- NbN [P6̄m2, hexagonal], gold impurity atoms dissolved, rich limits set by the pure elements or spontaneous vacancies, ignoring other compounds: optB86b-vdW on r²SCAN geometries (remark: the same calculation in r2SCAN missed its lab check) equilibrium activation energy for diffusion by the Nb vacancy mechanism, relative to its most stable site (Nb-rich limit) 5.88 eV, activation energy for Nb-vacancy-mediated diffusion at equilibrium under N-rich conditions, referenced to the most stable site 3.21 eV
- NbC [Fm3̄m, cubic], rhenium impurity atoms dissolved, rich limits set by the pure elements or spontaneous vacancies, ignoring other compounds: r2SCAN (remark: this method missed its lab check; this route is in doubt) equilibrium activation energy for diffusion by the Nb vacancy mechanism, relative to its most stable site (Nb-rich limit) 7.16 eV, activation energy for Nb-vacancy-mediated diffusion at equilibrium under C-rich conditions, referenced to the most stable site 7.10 eV